{"formula": "P6_3/mmc PtSn(10-10)/R-3c AlF3(11-20) Schottky contact", "xc": "r2SCAN+rVV10 with HSE06 band edges", "remark": "this method failed a lab check: a barrier's change between two metals on one substrate", "barrier height ΦBn [eV]": 1.28, "barrier height ΦBp [eV]": 9.46}
{"formula": "P63/mmc BaNiO3(11-20) on P63mc AlN(10-10), fit 2", "xc": "r2SCAN+rVV10 with HSE06 band edges", "band offset VBM(film) − VBM(substrate) [eV]": -0.497, "band offset CBM(film) − CBM(substrate) [eV]": -2.94}
{"formula": "P2_1/m ZrSe3(001) covered by Pnnm RuSb2(110)", "xc": "r2SCAN+rVV10", "work of separation W_sep [J m⁻²]": 0.506, "minimum atom–atom distance between film and substrate [Å]": 2.77, "potential step due to the interface dipole [eV]": -0.811}
{"formula": "GaAsSb (Sb fraction 0.875)/GaAsSb (Sb fraction 0.125) heterojunction, strained to GaAs0.5Sb0.5 (110)", "xc": "HSE06+SOC", "band offset CBM(second layer) − CBM(first layer) [eV]": -0.619, "calculated band gap Eg of the second layer [eV]": 0.450}
{"formula": "I4_1/a SrWO4(001)/P6_3mc ZnO(11-20) heterojunction", "xc": "r2SCAN+rVV10 with HSE06 band edges", "band offset VBM(film) − VBM(substrate) [eV]": -1.14, "band offset CBM(film) − CBM(substrate) [eV]": 2.29}
{"formula": "RuAl(110)/1L-GaTe", "xc": "r2SCAN+rVV10", "Wad (unrelaxed) [J m⁻²]": 1.41, "interfacial spacing [Å]": 2.54, "WF of the contact [eV]": 4.88, "vacuum level (VL) shift due to the added sheet [eV]": -0.538}
{"formula": "R3m GeTe(11-20) covered by Fddd InOF(101)", "xc": "r2SCAN+rVV10", "work of separation W_sep [J m⁻²]": 0.615, "minimum atom–atom distance between film and substrate [Å]": 1.98, "potential step due to the interface dipole [eV]": 0.230}
{"formula": "F-43m ScPtSb(110)/P-43m Cu3NbS4(110) heterojunction", "xc": "r2SCAN+rVV10 with HSE06 band edges", "band offset VBM(film) − VBM(substrate) [eV]": 1.61, "band offset CBM(film) − CBM(substrate) [eV]": -0.191}
{"formula": "1L-MoTeS/1L-PtSe2", "xc": "r2SCAN+rVV10 with HSE06 band edges", "remark": "this method failed a lab check: barrier for holes", "band offset VBM(bottom layer) − VBM(top layer) [eV]": 0.338}
{"formula": "Mo(110)/1L-antimonene", "xc": "r2SCAN+rVV10 with HSE06 band edges", "remark": "this method failed a lab check: a barrier's change between two contacts, against spectra", "barrier height ΦBn [eV]": 0.834, "barrier height ΦBp [eV]": 0.635}
{"formula": "AlP/In0.0625Al0.5625Ga0.375P heterojunction, strained to Al0.5Ga0.5P (001)", "xc": "HSE06+SOC", "band offset CBM(second layer) − CBM(first layer) [eV]": 0.259, "band offset VBM(first layer) − VBM(second layer) [eV]": -0.296, "calculated band gap Eg of the first layer [eV]": 2.23, "calculated band gap Eg of the second layer [eV]": 2.19}
{"formula": "I4/m CsAgO(110) covered by I4/mmm TiAl3(001)", "xc": "r2SCAN+rVV10", "remark": "this method failed a lab check: work of separation", "work of separation W_sep [J m⁻²]": 2.47}
{"formula": "Fm-3m CaS(100) covered by Fm-3m Ag(100), coincidence cell 2", "xc": "r2SCAN+rVV10", "remark": "this method failed a lab check: work of separation", "work of separation W_sep [J m⁻²]": 0.754}
{"formula": "orthorhombic SnZnN2", "sg": "Pna2_1, No. 33", "case": "carriers: electrons", "xc": "HSE06 with spin-orbit coupling where it matters, over all directions", "CBM effective mass [m_e]": 0.13}
{"formula": "Zr4BN", "sg": "Imma", "xc": "r2SCAN meta-GGA", "remark": "the crystal is unstable", "−ΔE for reaction with Mg(s) [eV per Mg atom]": 0.24}
{"formula": "In0.3125Al0.1875Ga0.5As0.3125P0.6875/AlAsP (P fraction 0.0625) heterojunction, strained to In0.125Ga0.875As (001)", "xc": "HSE06+SOC", "band offset CBM(second layer) − CBM(first layer) [eV]": -0.152, "band offset VBM(first layer) − VBM(second layer) [eV]": 0.188, "calculated band gap Eg of the first layer [eV]": 1.87, "calculated band gap Eg of the second layer [eV]": 1.90}
{"formula": "C2/m Gd3BiO3(100) covered by P4/nmm LaCuOS(001), coincidence cell 2", "xc": "r2SCAN+rVV10", "work of separation W_sep [J m⁻²]": 1.31, "minimum atom–atom distance between film and substrate [Å]": 1.97, "potential step due to the interface dipole [eV]": -0.193}
{"formula": "Fm-3m SrCl2(111)/Fd-3m Si(111) heterojunction", "xc": "r2SCAN+rVV10 with HSE06 band edges", "band offset VBM(film) − VBM(substrate) [eV]": -3.64, "band offset CBM(film) − CBM(substrate) [eV]": 1.89}
{"formula": "I4/mmm NbGa3(001)/Fm-3m CaF2(110) Schottky contact", "xc": "r2SCAN+rVV10 with HSE06 band edges", "remark": "this method failed a lab check: a barrier's change between two metals on one substrate", "barrier height ΦBn [eV]": 3.42, "barrier height ΦBp [eV]": 6.08}
{"formula": "Ga2Ni9Mo", "sg": "P4/mmm, No. 123", "xc": "r2SCAN meta-GGA", "calculated band gap Eg [eV]": 0.0}
{"formula": "I4/mcm Mo5Si3(110) on Pn-3m SiC2N4(110), fit 2", "xc": "r2SCAN+rVV10 with HSE06 band edges", "remark": "this method failed a lab check: a barrier's change between two metals on one substrate", "barrier height ΦBn [eV]": 3.18, "barrier height ΦBp [eV]": 2.38}
{"formula": "Fm-3m HfO2(110) covered by I4/mmm TiAl3(112)", "xc": "r2SCAN+rVV10", "remark": "this method failed a lab check: work of separation", "work of separation W_sep [J m⁻²]": 1.48}
{"formula": "Fm-3m Mg2Si(110)/Fd-3m La2Zr2O7(110) heterojunction", "xc": "r2SCAN+rVV10 with HSE06 band edges", "band offset VBM(film) − VBM(substrate) [eV]": 3.59, "band offset CBM(film) − CBM(substrate) [eV]": -1.42}
{"formula": "ZnS0.0625Se0.8125Te0.125/ZnMgS (Zn fraction 0.1875) heterojunction, strained to Zn0.4375Mg0.5625S (110)", "xc": "HSE06+SOC", "band offset CBM(second layer) − CBM(first layer) [eV]": 0.368, "band offset VBM(first layer) − VBM(second layer) [eV]": 1.79, "calculated band gap Eg of the first layer [eV]": 2.06, "calculated band gap Eg of the second layer [eV]": 4.22}